Computed values

indium gallium oxide (amorphous, 1 In per 2 Ga), O atom (bonded to 3 Ga; 3.08 Å from the defect) at interstitial H (charge -1; as H on metal; nearest metals Ga at 1.7 Å, Ga at 1.9 Å, In at 3.3 Å, Ga at 3.4 Å and Ga at 3.4 Å) | DFT (r2SCAN) (remark: not checked against measurements; a learned potential made the glass; usually not the lowest form at this charge; without the cell's charged background, about 0.2 eV higher per unit of positive charge; with the core hole its sign may differ) | initial-state O 1s core-level shift (CLS) from the mean O binding energy in the defect-free film 0.06 eV | initial-state O 1s core-level shift (CLS) from the same atom's binding energy in the pristine structure 0.02 eV